Calculated properties

HfZrIn6 [I4mm] by PET-OMat-S (machine-learned potential) (remark: without LO-TO splitting) => top zone-centre optical mode 163 cm^-1
HfZrO4 [P-4m2], -1.5% biaxial strain in the (100) plane by r2SCAN meta-GGA (remark: without LO-TO splitting) => top zone-centre optical mode 676 cm^-1
In2SeS, sheet, -1% biaxial strain in its plane by DFT (PBE) (remark: without LO-TO splitting) => top zone-centre optical mode 270 cm^-1
BaPbZr2O6 [P4/mmm] by MACE-MPA-0 (machine-learned potential) (remark: without LO-TO splitting) => top zone-centre optical mode 725 cm^-1